First-principles data

Formula  Space group  System  Method  Remark  net magnetic moment μ [μB/atom]
SrMg2NiF8  P2/m, monoclinic  spins up-up-down  LDA+U  -  0.06
MnNi7  Cmmm  -  DFT (r2SCAN)  -  1.04
Ti2CrPt9  P4/mmm, tetragonal  -2% biaxial strain in the (110) plane  DFT (PBEsol)  -  0.27
PuSn3  Pm-3m  -  DFT (LDA)  not the ground state  1.34
KTiF2Cl2  P4/mmm  -  DFT (PBEsol)  -  0.17
CaFePdGe2  I-4m2, tetragonal  -  hybrid DFT (HSE06)  not the ground state  0.64
CrCu4  I4/m, tetragonal  on the lattice of CrIr4  DFT (PBEsol)  -  0.72
CoNi2Ga  P4/mmm, tetragonal  -  DFT (r2SCAN)  -  0.55
C14H24N2NiO15P4  C2/c, monoclinic  at 1.5 GPa  r²SCAN+rVV10  -  0.03
MnCo5Ga4  P4/mmm, tetragonal  -  WC  -  0.47
Fe5NiSi2  P-4m2, tetragonal  -  DFT (r2SCAN)  -  1.46
MnHgF2  C2/m  +1% biaxial strain in the (001) plane  DFT (r2SCAN)  -  0.00
A-site-ordered perovskite SrCu3Sn4O12  -  -  AM05  -  0.15
Fe2NiB  I-4, tetragonal  +1% uniaxial strain along [001], other dimensions held  DFT (PBEsol)  -  0.98
Ru4IrCo  P3m1, trigonal  -1.6% uniaxial strain along [11-20]  DFT (r2SCAN)  -  0.30
Mg6MnAs2  P-62m, hexagonal  +0.75% uniaxial strain along [0001]  hybrid DFT (HSE06)  -  0.47